compound; space group; theory; result
rhombohedral Y2Co17(10-10) slab; -; r²SCAN; surface energy σ 2.2 J/m2
Ba2Cu2HfS5; C2/m; HSE; "calculated lowest direct bandgap 1.43 eV; calculated band gap in the presence of spin-orbit coupling 1.14 eV; ρ_calc 5.48 g/cm^3; E_hull (compound itself excluded from the hull) -25 meV per atom"